DFT results

Crystal	Space group	System	expt.	Method	Remark	Result
Pb₂SSe	R3̄m	-0.5% uniaxial strain along [1-100]	-	DFT (PBE)	without LO-TO splitting	top zone-centre optical mode 182 cm-1
Sn₃GeSe₄	-	nanosheet	-	HSE06@PBE	-	computed minimum direct band gap 1.620 eV
ScGe₂SbTe₅	P3m1	-	-	DFT (LDA)	-	computed minimum direct band gap 0.233 eV
SnSSe	-	nanosheet	-	DFT (PBEsol)	-	mean in-plane stiffness (2D Young's modulus) 65.07 N/m
cubic strontium hafnate	-	-	-	DFT (PBEsol)	-	V/N 13.8 Å³ per atom
PtSnS₄	P3̄m1	-	-	PBE+D3(BJ)	-	computed minimum direct band gap 1.309 eV
PtCo₃Si₄	R3	-	-	GFN1-xTB (tight binding)	-	modulus of rigidity (Hill average) 49.86 GPa; Young's modulus (Voigt–Reuss–Hill average) 134.3 GPa; elastic tensor component C11 221.8 GPa; elastic tensor component C12 124.0 GPa; elastic tensor component C13 110.4 GPa; elastic tensor component C33 186.5 GPa
wurtzite AlN	P63mc	+1% biaxial strain in the (10-10) plane	unstrained AlN (2H, P63mc): static permittivity = 8.5	DFT (PBE)	-	ε_s 8.9
cobalt aluminide	P2₁3	-	-	DFT (PBE)	-	V/N 12.2 Å³ per atom
HfZnCu₂S₄	I4̄	-	-	DFT (PBEsol)	doubtful	harmonic mean of the directional hole effective masses 0.805 m_e
TiZrMn₂O₆	R3	+1.5% biaxial strain in the (0001) plane	-	DFT (PBE)	-	net magnetic moment μ 0.00 μB per atom
alpha-zinc phosphide	P4₂/nmc	-2% biaxial strain in the (100) plane	unstrained Zn3P2 (tetragonal, P42/nmc): band gap = 1.5 eV (direct)	DFT (LDA)	-	computed minimum direct band gap 0.174 eV
ZnBe₅Hg₃Cd₃S₁₂	P31m	-1.5% biaxial strain in the (0001) plane	-	GLLB-SC	-	harmonic mean of the directional hole effective masses 0.528 m_e
Ge₂Sc₂Se₅	P3̄m1	-	-	DFT (r2SCAN)	-	computed E_g 1.00 eV
FeCo2PtNi4	P-4m2	-	-	EAM (force field)	-	modulus of rigidity (Hill average) 64.15 GPa; Young's modulus (Voigt–Reuss–Hill average) 172.2 GPa; elastic tensor component C11 229.8 GPa; elastic tensor component C12 154.8 GPa; elastic tensor component C13 163.7 GPa; elastic tensor component C33 209.4 GPa
titanium monosilicide	Cmmm	+1.6% biaxial strain in the (010) plane, other dimensions held	-	DFT (PBE)	-	frequency of the lowest Γ-point optical mode (negative values denote imaginary frequencies) 127.2 cm-1
SnNbS₄	P2/m	-0.75% uniaxial strain along [010]	-	PBE+D3(BJ)	-	V/N 20.9 Å³ per atom
Ti₂Ta₂VZrC₆	P3m1	-2% biaxial strain in the (0001) plane	-	DFT (PBEsol)	-	lattice constant a 3.045 Å; cell parameter along the c axis 15.33 Å; density 9.067 g/cm3; mean nearest-neighbor separation 2.153 Å; shortest center-to-vertex distance in the Ti coordination polyhedron 2.128 Å; longest Ti bond length in the first coordination shell 2.174 Å
SnGeSeTe	Pmn2₁	+1% uniaxial strain along [001]	-	rev-vdW-DF2	-	V/N 27.9 Å³ per atom
WHf₂	Fmmm	-	-	MACE-MPA-0 (machine-learned potential)	-	V/N 19.8 Å³ per atom
NbVC₂	R3̄m	-	-	DFT (PBEsol)	-	V/N 9.9 Å³ per atom
Pd6GeSi2	P-6	at 3 GPa	-	PW91	-	mean density of states in a window of roughly ±0.2 eV centred on E_F 0.241 states/eV per atom
HfTi3O8	C222	-	-	HSE03	-	computed E_g 3.54 eV
delafossite copper indium oxide	-	+1% biaxial strain in the (10-10) plane	-	DFT (LDA)	-	computed minimum direct band gap 0.691 eV
NiCoRuSi₆	P3m1	-	-	PET-OMat-S (machine-learned potential)	-	enthalpy of formation -0.37 eV atom⁻¹
cubic Ag2O	Pn-3m	-	-	RPBE	-	frequency of the lowest Γ-point optical mode (negative values denote imaginary frequencies) 56.26 cm-1
Mg2TiSiO6	R3	-	-	MACE-MPA-0 (machine-learned potential)	-	modulus of rigidity (Hill average) 94.05 GPa; Young's modulus (Voigt–Reuss–Hill average) 237.7 GPa; elastic tensor component C11 348.4 GPa; elastic tensor component C12 134.3 GPa; elastic tensor component C13 72.86 GPa; elastic tensor component C33 275.9 GPa
Pt₂SnSe₆	P3̄m1	+1% uniaxial strain along [0001]	-	PBE+D3(BJ)	-	lattice constant a 3.790 Å; cell parameter along the c axis 15.77 Å; density 8.322 g/cm3; mean nearest-neighbor separation 2.593 Å; shortest center-to-vertex distance in the Pt coordination polyhedron 2.526 Å; longest Pt bond length in the first coordination shell 2.535 Å
Fe₃Mn₃O₈	R3̄m	-	-	DFT (r2SCAN)	not the ground state	net magnetic moment μ 1.94 μB per atom
GaAl3N4	P-43m	-	-	PET-OMat-S (machine-learned potential)	-	modulus of rigidity (Hill average) 119.5 GPa; Young's modulus (Voigt–Reuss–Hill average) 295.2 GPa; elastic tensor component C11 282.0 GPa; elastic tensor component C12 138.0 GPa; elastic tensor component C44 167.7 GPa; Hill-averaged Poisson ratio 0.235
monoclinic silver orthovanadate	-	-1.5% biaxial strain in the (001) plane	-	DFT (r2SCAN)	-	frequency of the lowest Γ-point optical mode (negative values denote imaginary frequencies) 41.30 cm-1; average high-frequency dielectric constant 5.814; orientationally averaged refractive index in the long-wavelength limit 2.411
Pb₂KAsF₂	P6̄m2	at 2 GPa	-	DFT (r2SCAN)	-	computed minimum direct band gap 1.416 eV